Calculated properties

[RPBE] single Ta atom adsorbed on Cu(111) at a biaxial strain of −1.5% (remark: the same calculation in r2SCAN+rVV10 missed its lab check on metal adatoms): adsorption energy from the free atom (negative if bound) = -3.276 eV
[RPBE on r2SCAN geometries] hexagonal molybdenum phosphide (P6̄m2), vacancy-mediated migration of Cr, substitutional on the Mo site, paired with V_Mo (remark: the same calculation in r2SCAN missed its lab check): activation energy of diffusion at a fixed vacancy concentration = 3.76 eV
[r2SCAN on a learned potential's geometries] added bromine atom in amorphous TiSi, averaged over structural models (remark: a learned potential made the glass; too high, as those sites weren't relaxed in DFT): median energy of its other sites above the most stable = 2.44 eV
[optB88-vdW//rev-vdW-DF2] surface reaction Ta(CH₃O)₅(NH)(ads) → Ta(CH₃OH)(CH₃O)₄N(ads) on N-terminated ε-TaN(101̄1) (remark: this method puts whole depositions too far uphill): reaction energy (each species adsorbed separately) = 0.68 eV
[optB88-vdW on rev-vdW-DF2 geometries] bare wurtzite ZnO(101̄0), ordered monolayer of the phosphonic acid C6H7O3P (R-PO(OH)2 → RPO3H* + H*, R = phenyl, H* on a surface anion), molecules packed at 2.98 per nm², 1 to a cell (remark: not checked against measurements): reaction energy per molecule (from the uncoated surface and the gas, negative if favourable) = -3.76 eV
[RPBE//rev-vdW-DF2] reaction Si2H6* → 2 SiH3* on Si-terminated PtSi(011) (axes b < a < c) precovered with 17.7 Pt per nm², slab area 1.58 × 10⁻¹⁴ cm² per cell (remark: only an estimate, as no saddle converged; a reactant or product has no intact minimum): energy of the transition state relative to the gas-phase reactant = 0.76 eV
[r2SCAN] non-crystalline Ga-Zn oxide of metal composition Ga:Zn = 1:1, Ga atom (bonded to 4 O; 3.79 Å from the defect) at an O vacancy holding one H (charge -1; as H on metal; the missing O was bonded to 2 Ga and 1 Zn; nearest metals Zn at 1.7 Å, Ga at 1.9 Å, Zn at 2.5 Å, Zn at 3.0 Å and Ga at 3.1 Å) (remark: such values missed their lab check; a learned potential made the glass; metals trap two of the electrons; includes a lasting rearrangement of the glass; the sign means little, as η is near 1): quadrupole coupling C_Q of ⁷¹Ga = -18.2 MHz, field-gradient asymmetry η = 1
[LAK on r2SCAN geometries] a-In–Ga–Zn–O with cation ratio In:Ga:Zn = 2:1:3, O atom (bonded to 1 In, 1 Ga and 2 Zn; 3.54 Å from the defect) at interstitial H (charge -1; as H on metal; nearest metals Zn at 1.6 Å, Zn at 1.7 Å, Ga at 2.5 Å, Zn at 2.5 Å and Ga at 3.0 Å) (remark: such values missed their lab check; a learned potential made the glass; usually not the lowest form at this charge; the sign means little, as η is near 1): quadrupole coupling C_Q of ¹⁷O = -2.27 MHz
[r2SCAN] a-In–Ga–Zn–O with cation ratio In:Ga:Zn = 4:2:3, O atom (bonded to 2 In and 2 Zn; 3.15 Å from the defect) at an O vacancy holding one H (charge -1; as H on metal; the missing O was bonded to 3 In and 1 Zn; nearest metals In at 2.0 Å, In at 2.0 Å, Zn at 2.3 Å, In at 2.7 Å and Zn at 3.2 Å) (remark: not checked against measurements; a learned potential made the glass; it may ionize in a larger cell; metals trap two of the electrons, and in HSE06 such forms are almost never as stable as charge +1; without the cell's charged background, about 0.2 eV higher per unit of positive charge; with the core hole its sign may differ): initial-state O 1s binding-energy shift (relative to its element's mean in the defect-free film) = 0.32 eV, initial-state O 1s binding-energy shift (relative to the same atom without the defect) = 0.07 eV
[PBE0-D3(BJ)/SMD//B3LYP-D4] aqueous cleavage of the Sn-O bond of Sn(CH3)(OH)2-OSn(OH)2CH3 (a cluster model of a tin-oxo resist) by F⁻, 3 additional explicit waters, etchant concentration 1 mol/L, via initial coordination of the entering group to the metal (remark: this method missed its lab check; includes the metal's uptake of water; the metal may hold too few waters; forms with a further bridge, which can be much lower, were left out): Gibbs energy of the reactant complex relative to the separated reactants (25 °C) = 7.1 kJ/mol, Gibbs energy of the product complex relative to the separated reactants (25 °C) = -5.1 kJ/mol
[HSE06] monoclinic gallium(III) oxide, pair made of a missing Ga atom and N replacing O, Ga site: 4-fold O coordination, mean distance 1.84 Å, O site: 3-fold Ga coordination, mean distance 1.87 Å, net moment 2 μB (q = 0) and 1 μB (q = -1) (remark: one charge is never the lowest (negative U); the host also self-traps holes; such energies were too low in their lab check): vertical emission energy if radiative (hole capture at charge -1) = 1.34 eV
[HSE06] monoclinic HfO2 (P21/c), F on O's site next to Y on Hf's site, in its lowest form at each charge (remark: not checked against measurements): relaxation volume (charge -1, Fermi level at the valence band top) = 8.7 Å³, relaxation volume (charge -1, Fermi level at the conduction band bottom) = 8.6 Å³
[r2SCAN+rVV10 + transition-state theory with a kT/h prefactor] Ge dangling-bond centre with two Ge and one Si neighbours near the interface of SiO₂ and relaxed Si₀.₂₅Ge₀.₇₅(001), 0.5 Å into the Si0.25Ge0.75 from interface 2, total charge 0, reaction: Ge• + HCl → Ge-Cl + H (remark: one path at one site in one model; a route with other bond changes is lower; not checked against measurements): log10 of the zero-point-corrected forward rate per second (at 125 °C) = -0.1, log10 of the zero-point-corrected forward rate per second (at 400 °C) = 5.5
[r2SCAN+rVV10] a 3-atom Ti cluster on Pt(111) (remark: this method missed its lab check; reactions weren't searched for, so a lower one may exist): energy of a form that breaks surface bonds, relative to the lowest intact form = -2.62 eV
[HSE06 on r2SCAN geometries] amorphous In-Ga-Zn oxide (In:Ga:Zn = 1:2:1), H atom (neighbours Ga at 1.65 Å (which has 4 O), Zn at 1.79 Å (4 O); nearest O at 2.35 and 2.36 Å) at an O vacancy with one H 3.3 Å away (charge -1; as H on metal; the missing O was bonded to 2 Ga and 1 Zn; the metals nearest to the vacant site are In at 1.5 Å, Ga at 1.8 Å, Zn at 2.1 Å, In at 3.2 Å and Ga at 3.3 Å) (remark: such values missed their lab check, which had only other elements; a learned potential made the glass; metals trap two of the electrons, and in HSE06 such forms are almost never as stable as charge +1): quadrupole coupling C_Q of ²H = 0.069 MHz, field-gradient asymmetry η = 0.21
[r2SCAN+rVV10 + spin-orbit coupling] an adatom of Br on free-standing monolayer 2H-MoTe2 (remark: such values missed their lab check): transition level above valence band (+1/0) = -0.01 eV, transition level below conduction band (+1/0) = 1.05 eV, transition level relative to the vacuum level (+1/0) = -4.96 eV, transition level above valence band (0/-1) = 0.39 eV, transition level below conduction band (0/-1) = 0.64 eV, transition level relative to the vacuum level (0/-1) = -4.55 eV
[r2SCAN] cubic carbon (Fd3̄m), substitutional Ge on the C site at the 30° Shockley partial dislocation, Burgers vector 1/6⟨112⟩, line along ⟨110⟩, glide plane (111), core structure: glide set, with its core atoms paired along the line, one defect per 10.1 Å of line (remark: this method missed its lab check in Si): binding energy to the dislocation (positive if they attract, charge 0) = 2.10 eV
[PBEsol on HSE06 geometries] HfZrO4 (Pc), W on Hf's site next to interstitial H, polar orthorhombic phase, Hf and Zr in alternate (001) planes, charge 0, spin 1/2, about C1 symmetry: net spin on all the H atoms = -0.01 electrons, net spin on all the Hf atoms = 0.02 electrons, net spin on all the O atoms = 0.22 electrons, net spin on all the W atoms = 0.71 electrons, net spin on all the Zr atoms = 0.06 electrons
[r2SCAN+rVV10] polar orthorhombic (Pca21) ZrO2 with Mg on 6.25% of the cation sites and compensating vacancies on 3.12% of the O sites, (111) film at 0% biaxial strain, one quasi-random Zr30Mg2O62 cell, uniform polarization reversal with the polar and spacer layers swapping roles: mean travel of the anions relative to the cations = 0.473 Å, effective charge of an anion over its travel = -1.98 e
[r2SCAN+rVV10] layered hexagonal (held flat) AlN with B on 8.33% of the cation sites and Y on 8.33% of the cation sites, stress-free, one quasi-random Al40B4Y4N48 cell: mean Bader charge of Al = 2.51 e, mean Bader charge of B = 2.22 e, mean Bader charge of Y = 1.96 e, mean Bader charge of N = -2.44 e
[r2SCAN+rVV10] amorphous Si2N2O with 1.7 NH2, 3.4 OH and 3.4 NH per nm², surface N atom (bonded to 2 H and 2 Si; donating an H bond to N, donating an H bond to O, donating an H bond to S; 2.1 Å below the adsorbate-free surface's top heavy atom) beside reacted MeSO3H (split into CH3O3S (with no bond to the surface) and H (on N)), coverage 0.85 per nm² (remark: one small patch, and a learned potential made the glass; the surface is metastable, as it has a lower form; other products may be lower): shortest bond length N-H = 1.03 Å, longest bond length N-H = 1.07 Å, bond length N-Si = 1.79 Å, hydrogen-bond length from H to its acceptor (donated to N) = 2.13 Å, hydrogen-bond length from H to its acceptor (donated to S) = 2.65 Å, hydrogen-bond length from H to its acceptor (donated to O) = 1.59 Å
[LAK on r2SCAN geometries] a-In–Ga–Zn–O with cation ratio In:Ga:Zn = 3:2:1, Ga atom (bonded to 5 O at 1.85 to 2.08 Å), defect-free, melt-quenched sample 4 (remark: such values missed their lab check; a learned potential made the glass): quadrupole coupling C_Q of ⁷¹Ga = -27.4 MHz
[r2SCAN on HSE06 geometries] 2H-aluminum nitride, pair made of O replacing N and Hf replacing Al, charge +1, spin 1/2, about C1 symmetry, nucleus: Al with 4 N at 1.88 to 1.90 Å, 5.32 Å from the atom with the most spin (remark: the isotropic part lacks core polarization): isotropic ²⁷Al hyperfine coupling a = 27.3 MHz, axial ²⁷Al hyperfine coupling b (A∥ = a + 2b) = 1.76 MHz
[LAK with a full core hole on r2SCAN geometries] amorphous In-Ga-Zn oxide (In:Ga:Zn = 1:4:1), O atom (neighbours Ga at 1.83 Å (which has 4 O), Ga at 1.89 Å (4 O), Ga at 1.92 Å (4 O); 2.22 Å from the defect) at an O vacancy (charge +2; the missing O was bonded to 3 Ga; nearest metals Ga at 2.0 Å, Ga at 2.1 Å, Ga at 2.2 Å, Ga at 2.9 Å and Ga at 3.5 Å), 1 eV broadening, energy scale calibrated to ZnO's measured peak (remark: not checked against measurements; a learned potential made the glass; includes a lasting rearrangement of the glass): peak cross-section of the O K-edge absorption (1st of 3 peaks) = 1.34 Mb, peak cross-section of the O K-edge absorption (2nd of 3 peaks) = 0.83 Mb, peak cross-section of the O K-edge absorption (3rd of 3 peaks) = 0.47 Mb
[transition-state theory on PBEsol] one adsorbed In atom on an Zr(0001) substrate (remark: the same calculation in r2SCAN+rVV10 missed its lab check on barriers): rate per path of hopping in the easiest direction (25 °C) = 7e+10 s⁻¹
[transition-state theory on rev-vdW-DF2//r2SCAN+rVV10] Si(100)-(2×1), with one F on each dimer atom, etch step (*Si)2(*SiF)SiF + NF3(g) → (*Si)(*SiF)SiF2 + *Si(NF2) (NF3 breaking the Si-Si back bond), 1.18 nm² cell (remark: r2SCAN+rVV10 missed its lab check on barriers; a lower path may exist; other bonds change too): log10 of the rate of crossing the barrier in s⁻¹ (from the gas at 1 Torr, per free site, 25 °C) = -0.4, log10 of the rate of crossing the barrier in s⁻¹ (from the gas at 1 Torr, per free site, 250 °C) = 0.8, log10 of the rate of crossing the barrier in s⁻¹ (from the gas at 1 Torr, per free site, 600 °C) = 1.7, log10 of the rate constant of crossing the barrier in s⁻¹ (from the adsorbed state, 25 °C) = 7.8, log10 of the rate constant of crossing the barrier in s⁻¹ (from the adsorbed state, 250 °C) = 9.9
[rev-vdW-DF2] the reaction cyclo[CH2CH2CH2CH2CH]* → cyclo[CH2CH2CH2CHCH]* + H* on Al-terminated Ni2Al3(10-11) (remark: this method missed its lab check): activation barrier from the adsorbed reactant = 1.07 eV
[r2SCAN with a full core hole] amorphous In-Ga oxide (In:Ga = 2:1), O atom (neighbours Ga at 1.98 Å (which has 5 O), In at 2.14 Å (5 O), In at 2.18 Å (6 O), In at 2.27 Å (6 O)), defect-free, quenched sample 8, 1 eV broadening, energy scale calibrated to ZnO's measured peak (remark: not checked against measurements; a learned potential made the glass): peak cross-section of the O K-edge absorption (1st of 3 peaks) = 1.11 Mb, peak cross-section of the O K-edge absorption (2nd of 3 peaks) = 0.75 Mb, peak cross-section of the O K-edge absorption (3rd of 3 peaks) = 0.67 Mb
[r2SCAN + transition-state theory with a kT/h prefactor] SiO2 on Si(001) (model 2), Si dangling bond (backed by three Si, a centre of the Pb family) near the interface, 1.2 Å into the Si from interface 2, total charge 0, reaction: Si-H + NH3 → Si-NH2 + H2 (remark: one path at one site in one model; the bonds that change differ from those named; not checked against measurements): log10 of the zero-point-corrected forward rate per second (at 125 °C) = -9.7, log10 of the zero-point-corrected forward rate per second (at 400 °C) = -0.2
[HSE06] monoclinic zirconium dioxide (P2₁/c), pair made of Ta replacing Zr and Si replacing Zr, charge 0, spin 1/2, about C1 symmetry, nucleus: Si with 3 O at 1.66 to 1.69 Å, part of the defect and with the most spin (remark: this charge is never the stable one; the isotropic part lacks core polarization): principal ²⁹Si hyperfine value (smallest in size) = -1563 MHz, principal ²⁹Si hyperfine value (middle in size) = -1564 MHz, principal ²⁹Si hyperfine value (largest in size) = -1744 MHz
[r2SCAN on r2SCAN+rVV10 geometries] Si-terminated bare CoSi₂(111) surface (outermost trilayer Si-Co-Si), surface Si atom (bonded to 4 Co and 3 Si, and to Mo of the adsorbate; 1.5 Å below the adsorbate-free surface's top heavy atom) beside reacted MoOCl4 (split into Cl2MoO (on Co and Si), Cl (on Si) and Cl (on Co and Si)), at a coverage of 0.91/nm² (remark: other products may be lower): Bader charge of Si (ground state) = 0.43 e, Bader charge of Si (with the core hole, counting its charge) = -0.51 e
[HISS] La_Al defect near the interface between amorphous Al₂O₃ and the amorphous InGa₃Zn₂O₈ beneath it, 0.4 Å into the amorphous InGa3Zn2O8 from interface 1, at a site bonded to 5 O, Fermi level at the VBM of amorphous InGa3Zn2O8, against double hcp La and fcc Al (remark: one site in one model; includes a wider rearrangement of the stack; not converged with the cell's size; a hybrid's energy for a metal is a doubtful reference; not checked against measurements): formation energy (charge +2) = -3.08 eV